BaPtZn (P-6m2, #187)
functional: BLYP
formation energy from the elements: -0.94 eV atom⁻¹

AlInSc4 (P-6m2, #187)
functional: BEEF-vdW
formation energy from the elements: -0.34 eV atom⁻¹

Fe2NiTa (P4/mmm, #123), at 2.5 GPa
functional: WC
density of electronic states g(E) within roughly 0.2 eV on either side of the Fermi level: 0.703 states/eV per atom
average Fermi velocity: 3.316 10⁵ m/s
spin polarisation near the Fermi level: -59.72 %
largest on-site spin moment: 1.486 μ_B

Au2GaMn (Fm-3m, #225), +1.2% uniaxial strain along [110]
functional: HSE06
remark: without LO-TO splitting
maximum zone-center phonon frequency (no LO-TO splitting): 172 cm^-1

LaYPdCu (Amm2)
functional: r²SCAN+SOC
V/N: 23.7 A^3/atom

Sc3GeSe2 (Immm), +1.5% uniaxial strain along [100]
functional: HSE12
density of electronic states g(E) within roughly 0.2 eV on either side of the Fermi level: 0.236 states/eV per atom
strain energy per atom: 1.809 meV atom⁻¹
σ_uniaxial (tensile > 0): 1.917 GPa

Co7Ag (Fm-3m)
functional: MACE-MPA-0 (machine-learned potential)
longitudinal wave speed cL in a polycrystal: 5.719 km s⁻¹
S-wave velocity of the polycrystalline material: 3.103 km s⁻¹
θD from the mean sound velocity: 452.2 K

Pt5AlGe (P4/mmm)
functional: HSE06
remark: without LO-TO splitting
maximum zone-center phonon frequency (no LO-TO splitting): 250 cm^-1

CdS (P42/mnm, #136), -3.6% uniaxial strain along [110], other dimensions held
functional: PET-MAD-S 1.6 (machine-learned potential)
strain energy per atom: 7.406 meV atom⁻¹
σ_uniaxial (tensile > 0): -2.519 GPa

AsIn4P3 (R-3m, #166)
functional: PBEsol
V/N: 20.9 A^3/atom

RhO2F6 (P-1)
functional: PBEsol+SOC
largest on-site spin moment: 1.309 μ_B
maximum absolute site-resolved orbital moment m_orb: 0.048 μ_B

NiAs-type NbS, started as NiAs type
functional: PBEsol+SOC
calculated band gap: 0.00 eV